Computed values

Pb2HfNbO6 [Fm-3m] | LDA | average DOS within approximately ±0.2 eV of the Fermi level 0.400 states/eV per atom
Co2Ni3 [C2/m] | MS0 | average DOS within approximately ±0.2 eV of the Fermi level 0.690 states/eV per atom | spin polarization P close to the Fermi level -58.27 % | largest atomic spin magnetic moment 1.901 μB
MnAu4Te4 [I-42m] | r2SCAN | average DOS within approximately ±0.2 eV of the Fermi level 0.427 states/eV per atom | spin polarization P close to the Fermi level 21.91 % | largest atomic spin magnetic moment 4.364 μB
AuCsSe2 [P4/mbm], 0.5 GPa | HSE06 | cell length a 8.349 Å | c-axis lattice parameter 3.744 Å | ρ 6.207 g/cm3 | average nearest-neighbour interatomic distance 2.795 Å | distance from gold to the closest atom in its first coordination shell 2.481 Å | longest Au bond length in the first coordination shell 2.481 Å
Mo2Ru3 [P3m1], +1.5% uniaxial strain along [0001], other dimensions held | r2SCAN | average DOS within approximately ±0.2 eV of the Fermi level 0.904 states/eV per atom | strain energy per atom 5.162 meV/atom | longitudinal stress in uniaxial tension (+) or compression (−) 7.790 GPa
Pd5MnAs [P4/mmm], FM configuration | rev-vdW-DF2 | magnetic moment per atom 0.6 μB/atom
Cu2K4AsSb [Amm2], uniaxial strain ∥ [100]: -3% | PET-OMAD-S (machine-learned potential) | cell volume per atom 29 Å^3/atom
WHf4C2N3 [I4mm] | PBEsol | lowest optical phonon frequency at Γ (imaginary shown as negative) 82.80 1/cm
MoTi3Si4C8 [R3m] | MS1 | theoretical bandgap energy 0.0 eV
Heusler NbCo2Al [Fm-3m], at 2 GPa | PBEsol (remark: doubtful) | spin polarization P close to the Fermi level 36.43 %
FeInNa2O4 [P2/m] | r2SCAN | largest atomic spin magnetic moment 4.104 μB
CdK4Cl6 [R-3c], +3% equibiaxial strain in (0001) | PBEsol | strain energy per atom 4.481 meV/atom | average in-plane stress (tensile positive) 0.915 GPa
Co2SrO3 [Cmmm], +3.38% shear deformation between [001] and [010] | HSE06 (remark: doubtful) | largest atomic spin magnetic moment 0.935 μB
Ir7RhNi2 [P3m1] | r2SCAN | cell volume per atom 14 Å^3/atom
NiMg2O3 [P-3m1] | PBEsol | largest atomic spin magnetic moment 1.525 μB
Fe2CoNiB4 [Cm] | PBEsol (remark: doubtful: it relaxed to a cell whose proportions differ from the given one's by over 8%) | average DOS within approximately ±0.4 eV of the Fermi level 0.470 states/eV per atom | spin polarization P close to the Fermi level -14.23 % | largest atomic spin magnetic moment 0.757 μB | energy per atom referenced to the Amm2 atomic arrangement -4.489 meV/atom